Calculated properties

Formula, Space group, Theory, Result, experiment
monoclinic HfMoSb4, Cm, Boltzmann equation in r2SCAN, "off-diagonal fraction κOD/κL at 300 K (BTE, r2SCAN) 0.69 %; average relative linewidth ⟨Γ/ω⟩ at 300 K from the r2SCAN phonon Boltzmann equation 0.61 %", -
tetragonal InAlSb2, P-4m2, Boltzmann equation in r2SCAN, "off-diagonal fraction κOD/κL at 300 K (BTE, r2SCAN) 0.21 %; lattice thermal conductivity anisotropy ratio κ_max/κ_min at 300 K (BTE, r2SCAN) 1.29; r2SCAN BTE phonon thermal conductivity κph in the direction of poorest heat conduction at 300 K 14.25 W m-1 K-1; average relative linewidth ⟨Γ/ω⟩ at 300 K from the r2SCAN phonon Boltzmann equation 0.51 %; r²SCAN-calculated mean κph at 300 K 17.0 W m-1 K-1", -
orthorhombic CsSmCdSe3, Cmcm, Boltzmann equation in r2SCAN+rVV10, "off-diagonal fraction κOD/κL at 300 K (BTE, r2SCAN) 6.63 %; κ_lat anisotropy (most conductive over least conductive direction) at T = 300 K in r2SCAN with a dispersion correction 3.33; minimum over directions of the lattice thermal conductivity (LTC) at 300 K using r²SCAN with a dispersion correction 0.57 W m-1 K-1; mode-averaged phonon linewidth normalized by frequency at 300 K in r2SCAN with van der Waals corrections 1.9 %; Tr(κL)/3 at 300 K from DFT (r2SCAN) and the Boltzmann transport equation 1.22 W m-1 K-1", -
HgBeTe2, I-42d, Boltzmann equation in r2SCAN+rVV10, "off-diagonal fraction κOD/κL at 300 K (BTE, r2SCAN) 5.22 %; lattice thermal conductivity anisotropy ratio κ_max/κ_min at 300 K (BTE, r2SCAN) 1.12; r2SCAN BTE phonon thermal conductivity κph in the direction of poorest heat conduction at 300 K 1.57 W m-1 K-1; average relative linewidth ⟨Γ/ω⟩ at 300 K from the r2SCAN phonon Boltzmann equation 2.41 %; isotropically averaged lattice contribution to the thermal conductivity at 300 K (vdW-corrected r2SCAN) 1.7 W m-1 K-1", -
cubic BiRhSe, P213, Boltzmann equation in r2SCAN, "off-diagonal fraction κOD/κL at 300 K (BTE, r2SCAN) 0.69 %; lattice thermal conductivity anisotropy ratio κ_max/κ_min at 300 K (BTE, r2SCAN) 1.00; r2SCAN BTE phonon thermal conductivity κph in the direction of poorest heat conduction at 300 K 10.44 W m-1 K-1; average relative linewidth ⟨Γ/ω⟩ at 300 K from the r2SCAN phonon Boltzmann equation 0.35 %; Tr(κL)/3 at 300 K from DFT (r2SCAN) and the Boltzmann transport equation 10.44 W m-1 K-1", -
orthorhombic CaHf4N6, Cmcm, Boltzmann equation in r2SCAN, "off-diagonal fraction κOD/κL at 300 K (BTE, r2SCAN) 2.81 %; lattice thermal conductivity anisotropy ratio κ_max/κ_min at 300 K (BTE, r2SCAN) 3.37; r2SCAN BTE phonon thermal conductivity κph in the direction of poorest heat conduction at 300 K 6.86 W m-1 K-1; average relative linewidth ⟨Γ/ω⟩ at 300 K from the r2SCAN phonon Boltzmann equation 1.19 %; Tr(κL)/3 at 300 K from DFT (r2SCAN) and the Boltzmann transport equation 13.41 W m-1 K-1; r2SCAN orientationally averaged lattice thermal conductivity κ_lat for 20 nm grains at 300 K 5.24 W m-1 K-1", -
Mg2Ga2S5, P-3m1, Boltzmann equation in r2SCAN+rVV10, "off-diagonal fraction κOD/κL at 300 K (BTE, r2SCAN) 1.84 %; κ_lat anisotropy (most conductive over least conductive direction) at T = 300 K in r2SCAN with a dispersion correction 9.5; r2SCAN BTE phonon thermal conductivity κph in the direction of poorest heat conduction at 300 K 1.49 W m-1 K-1; mode-averaged phonon linewidth normalized by frequency at 300 K in r2SCAN with van der Waals corrections 1.4 %; Tr(κL)/3 at 300 K from DFT (r2SCAN) and the Boltzmann transport equation 9.91 W m-1 K-1", -
MgSe2O5, Pbcn, Boltzmann equation in r2SCAN, "off-diagonal fraction κOD/κL at 300 K (BTE, r2SCAN) 12.62 %; average relative linewidth ⟨Γ/ω⟩ at 300 K from the r2SCAN phonon Boltzmann equation 2.19 %", -
scheelite strontium tungstate, -, Boltzmann equation in r2SCAN, "off-diagonal fraction κOD/κL at 300 K (BTE, r2SCAN) 8.04 %; lattice thermal conductivity anisotropy ratio κ_max/κ_min at 300 K (BTE, r2SCAN) 1.05; r2SCAN BTE phonon thermal conductivity κph in the direction of poorest heat conduction at 300 K 3.02 W m-1 K-1; average relative linewidth ⟨Γ/ω⟩ at 300 K from the r2SCAN phonon Boltzmann equation 2.24 %; r²SCAN-calculated mean κph at 300 K 3.12 W m-1 K-1", "thermal conductivity = 3 W/(m K) (single crystal, 298 K)"
Ba5In2Sb6, Pbam, Boltzmann equation in r2SCAN+rVV10, "off-diagonal fraction κOD/κL at 300 K (BTE, r2SCAN) 11.90 %; lattice thermal conductivity anisotropy ratio κ_max/κ_min at 300 K (BTE, r2SCAN) 1.83; r2SCAN BTE phonon thermal conductivity κph in the direction of poorest heat conduction at 300 K 0.88 W m-1 K-1; average relative linewidth ⟨Γ/ω⟩ at 300 K from the r2SCAN phonon Boltzmann equation 1.91 %; isotropically averaged lattice contribution to the thermal conductivity at 300 K (vdW-corrected r2SCAN) 1.22 W m-1 K-1", -
RbAuSe, Cmcm, Boltzmann equation in r2SCAN+rVV10, "off-diagonal fraction κOD/κL at 300 K (BTE, r2SCAN) 9.79 %; lattice thermal conductivity anisotropy ratio κ_max/κ_min at 300 K (BTE, r2SCAN) 3.29; r2SCAN BTE phonon thermal conductivity κph in the direction of poorest heat conduction at 300 K 0.46 W m-1 K-1; average relative linewidth ⟨Γ/ω⟩ at 300 K from the r2SCAN phonon Boltzmann equation 5.47 %; isotropically averaged lattice contribution to the thermal conductivity at 300 K (vdW-corrected r2SCAN) 0.90 W m-1 K-1", -
orthorhombic Cu2ZnSiTe2S2, Fmm2, Boltzmann equation in r2SCAN, "off-diagonal fraction κOD/κL at 300 K (BTE, r2SCAN) 1.75 %; ratio of the largest to the smallest principal lattice thermal conductivity at 300 K calculated with r2SCAN 1.3; smallest principal value of the lattice thermal conductivity tensor at 300 K calculated with the r²SCAN functional 4.31 W m-1 K-1; r2SCAN average phonon linewidth-to-frequency ratio at 300 K 2.7 %; Tr(κL)/3 at 300 K from DFT (r2SCAN) and the Boltzmann transport equation 5.04 W m-1 K-1", -